- CaGe2PdPt (space group I-4m2, #119), in the CaCoPdGe2 lattice: r2SCAN meta-GGA N(E) within ~0.2 eV of E_F 0.514 states/eV per atom
- Ni2PdSi6 (space group I4/mmm, #139): DFT (PBEsol) N(E) within ~0.2 eV of E_F 0.318 states/eV per atom
- TaZr5 (space group P-62m, #189), in the Ti5Ta lattice: r2SCAN meta-GGA N(E) within ~0.2 eV of E_F 1.049 states/eV per atom
- Br6CaCu (space group R-3, #148): DFT (PBEsol) N(E) within ~0.2 eV of E_F 1.129 states/eV per atom
- Ag2HgSbTe4 (space group I-42m, #121): BEEF-vdW N(E) within ~0.2 eV of E_F 0.463 states/eV per atom
- Co2Pd2GeSi (space group P4mm): rev-vdW-DF2+SOC N(E) within ~0.2 eV of E_F 1.208 states/eV per atom, largest atomic spin magnetic moment 0.753 Bohr magnetons, largest single-atom μ_orb (magnitude) 0.121 Bohr magnetons
- MnRbS2 (space group I-4m2, #119), in the RbMnSe2 lattice: SCAN N(E) within ~0.2 eV of E_F 0.568 states/eV per atom, average electron speed at the Fermi level 2.693 10⁵ m/s, DOS spin polarization near E_F 100 %, largest atomic spin magnetic moment 3.900 Bohr magnetons
- Pd2PtZn6 (space group C2/m, #12), -2.25% biaxial strain in (001), no Poisson relaxation: vdW-DF-C09 N(E) within ~0.2 eV of E_F 0.248 states/eV per atom
- C2SeTiZr4 (space group P-6m2, #187): DFT-LDA N(E) within ~0.2 eV of E_F 0.459 states/eV per atom
- Co3Nb2Ru (space group R-3m, #166), (0001) plane strained biaxially by +1.5%: SCAN N(E) within ~0.2 eV of E_F 1.447 states/eV per atom
- ordered AlTe0.5S0.5 (space group P4/mmm, #123): DFT (PBEsol) N(E) within ~0.2 eV of E_F 0.348 states/eV per atom, average electron speed at the Fermi level 8.457 10⁵ m/s
- ordered Mo0.5W0.5C (space group P-6m2, #187), in the NbMoC2 lattice: v2-sregTM N(E) within ~0.2 eV of E_F 0.198 states/eV per atom, average electron speed at the Fermi level 4.741 10⁵ m/s
- CoCu4Ni5 (space group P4/mmm, #123): DFT-LDA N(E) within ~0.2 eV of E_F 1.092 states/eV per atom, largest atomic spin magnetic moment 1.624 Bohr magnetons
- Mg2O3Ta (space group P-3m1, #164): r2SCAN meta-GGA N(E) within ~0.2 eV of E_F 0.141 states/eV per atom
- HfSnTe6Zr (space group P3m1, #156), (11-20) plane strained biaxially by +0.8%: r2SCAN+rVV10 N(E) within ~0.2 eV of E_F 0.207 states/eV per atom, strain energy 0.608 meV atom⁻¹, average in-plane stress (tensile positive) 0.435 GPa
- BiInSn (space group I4mm, #107): HSE06 hybrid DFT N(E) within ~0.2 eV of E_F 0.462 states/eV per atom, average electron speed at the Fermi level 11.85 10⁵ m/s
- Pd2S3 (space group R-3m): DFT-LDA N(E) within ~0.2 eV of E_F 0.522 states/eV per atom
- Ni3Ru2 (space group Immm, #71): r2SCAN meta-GGA N(E) within ~0.2 eV of E_F 1.218 states/eV per atom
- MoPt3 (space group I4/mmm, #139): MS-B86bl N(E) within ~0.2 eV of E_F 0.752 states/eV per atom, average electron speed at the Fermi level 4.361 10⁵ m/s
- AlNb6Pb (space group Pm-3, #200): optB86b-vdW N(E) within ~0.2 eV of E_F 1.421 states/eV per atom
- VP4 (space group C2/c), +1.5% biaxial strain in the (100) plane, other dimensions held: DFT (PBEsol) N(E) within ~0.2 eV of E_F 0.467 states/eV per atom, strain energy 5.819 meV atom⁻¹, average in-plane stress (tensile positive) 3.988 GPa
- Co5Pt2 (space group C2/m, #12): DFT (PBEsol) N(E) within ~0.2 eV of E_F 1.014 states/eV per atom, DOS spin polarization near E_F -68.44 %, largest atomic spin magnetic moment 1.773 Bohr magnetons
- Ag3GeMg4 (space group R-3m, #166): DFT (PBEsol) N(E) within ~0.2 eV of E_F 0.288 states/eV per atom
- Ag3Mg (space group Pmmn, #59): TM N(E) within ~0.2 eV of E_F 0.275 states/eV per atom
- CoLiN (space group Pmn21, #31), (010) plane strained biaxially by +4.5%: mBEEF N(E) within ~0.2 eV of E_F 0.535 states/eV per atom, strain energy 27.10 meV atom⁻¹, average in-plane stress (tensile positive) 9.285 GPa
- AlCo2Ni (space group Fm-3m, #225), ε_[111] = +1.6%, uniaxial: WC N(E) within ~0.2 eV of E_F 0.964 states/eV per atom, average electron speed at the Fermi level 2.180 10⁵ m/s, DOS spin polarization near E_F -49.55 %, largest atomic spin magnetic moment 0.986 Bohr magnetons
- CN4Nb5 (space group R-3m, #166), under 20 GPa: DFT (PBEsol) N(E) within ~0.2 eV of E_F 0.408 states/eV per atom
- La4Os4AlGa (space group C2): DFT (PBEsol) N(E) within ~0.2 eV of E_F 0.796 states/eV per atom
- LuPdSn2 (space group P4/nmm, #129): r2SCAN meta-GGA N(E) within ~0.2 eV of E_F 0.478 states/eV per atom
- Ag5Sc4Zr (space group P4/mmm, #123): HSE12s N(E) within ~0.2 eV of E_F 0.722 states/eV per atom
- BiNY2 (space group P4/nmm, #129), [100], [001] shear strain component = +2.25%: OFR2 N(E) within ~0.2 eV of E_F 0.088 states/eV per atom
- NbNi2PdSi4 (space group Pm, #6): r2SCAN meta-GGA N(E) within ~0.2 eV of E_F 0.342 states/eV per atom